Simulation summary

| formula | space group | system | theory | remark | result |
|---|---|---|---|---|---|
| hexagonal LuTeH | P-6m2, no. 187 | (11-20) slab, 7.7 Å film | r2SCAN+D3(BJ)-ATM+SOC | - | surface energy 0.9 J/m² |
| hexagonal Nb7Ru6B8 | P6/m, no. 175 | Ga dopant on a B site (GaB) (6-fold site), 1 in 16 | MACE-MPA-0 (machine-learned potential) | - | substitution energy E_sub 1.5 eV |
| IrRh3 | Pmmm | (110) surface, 6.6 Å film | LDA | - | calculated Eg 0.0 eV |
| tetragonal La5GaSe4 | I4/m, no. 87 | (100) slab, 14.4 Å film | HSE06 | doubtful: it includes the strain energy of another functional's geometry | surface energy 0.8 J/m² |